First-principles data

formula	case	theory	remark	Ti 2p3/2 core-level binding energy (CLBE, Fermi-level reference, aligned to one measured peak) [eV]
O-terminated TiN(111) (1 ML of O on the sites of the next N layer, with H on one third of the O atoms)	surface Ti atom (bonded to 2 O and 3 N, and to O of the adsorbate; 1.2 Å below the adsorbate-free surface's top heavy atom; one of 2 alike) beside reacted O3 (split into O (on Ti) and O2 (on Ti)), surface coverage 1.08 nm⁻²	RPBE ΔSCF on r2SCAN+rVV10 geometries	its lab check passed, but had no case like this; an idealized termination; its calibration, in a metal, may not carry over; other products may be lower	455.07